Computed values

Crystal; Symmetry; Case; Functional; Remark; Result
Nb2N; P-31m; vacancy-mediated osmium diffusion, substitutional on the Nb site, paired with a Nb vacancy, chemical potentials limited by the elemental phases or spontaneous vacancy formation, competing compounds neglected; optB86b-vdW on r²SCAN geometries; "the same calculation in r2SCAN missed its lab check; diffusion in real samples may be far faster"; "activation energy of diffusion with equilibrium vacancies (Nb-rich) 5.69 eV; activation energy of diffusion with equilibrium vacancies (N-rich) 4.11 eV"
gaseous As(tBu)Cl2; -; name: (tert-butyl)dichloroarsine; binary-encounter-Bethe (BEB) theory on G0W0 levels//ωB97X-D3(BJ); not checked against measurements; electron energy at the peak of the ionization cross section 68 eV
amorphous HfO2 with 6.7 OH/nm²; -; loss peak (mostly the O-H stretch of OH bonded to two Hf) in the infrared difference spectrum (after less before, reacting groups only, field normal to the surface, 20 cm-1 line width) of the step O-H* + HfCl4 → O-HfCl3* + HCl, supercell cross-section 1.2 nm²; r²SCAN+rVV10; "not checked against measurements; one small patch, and a learned potential made the glass; the product may have lower forms"; infrared intensity lost (per cell, as that of one line of the same height) 45 km/mol
HfZrO4; Pc; H_i-W_Hf associate, total magnetization (μB): 1 for q = 0, 2 for q = -1, metastable minimum for q = -1; DD-r²SCAN; such values missed their lab check; "relaxation energy (charge 0, from the geometry of charge -1) 1.57 eV; relaxation energy (charge -1, from the geometry of charge 0) 1.60 eV"
Se-doped BAs (F-43m, 3.12% of As sites substituted, 1.1×10²¹ cm⁻³); -; periodically repeated neutral dopants, lattice constants fixed at the undoped r2SCAN values; r2SCAN meta-GGA; not checked against measurements; change from spin-orbit coupling in the Fermi level's depth in the band (undoped host with as many electrons in rigid bands) 0.000 eV
SiO2(101) surface (α-cristobalite) bearing 4.9 OH/nm² as single silanols; -; reaction O-H* + ReF6 → O-ReF5* + HF (first ligand exchange), periodic surface cell, 1.63 nm²; transition-state theory on rev-vdW-DF2//r²SCAN+rVV10; r2SCAN+rVV10 missed its lab check on barriers; "log10 of the rate constant of crossing the barrier in s⁻¹ (from the adsorbed state, 300 °C) 5.5; log10 of the rate constant of crossing the barrier in s⁻¹ (from the adsorbed state, 400 °C) 6.3"
the reaction CH3C(CH)CH3* → CH3C(C)CH3* + H* on Si-terminated Mo5Si3(110); -; -; rev-vdW-DF2; not checked against measurements; reaction energy (each species adsorbed separately) -0.29 eV
reaction Pt(CH3)3(Cp)* → Pt(cyclo[CCHCHCHCH])(CH3)3* + H* on Pt(111); -; -; harmonic transition-state theory on r²SCAN+rVV10//rev-vdW-DF2; "the same calculation in rev-vdW-DF2 missed its lab check on barriers; an adsorbate's ring lies on the surface, and has nearly left its metal; a pose with a barely broken bond is lower; the barrier may be too low, as DFT didn't follow the whole path"; log10 of the backward rate constant in s⁻¹ (300 °C, per site at unit coverages) -8.8